- Cd4Zn2Se2TeS3 in P1: r2SCAN cell volume per atom 25.8 Å³ per atom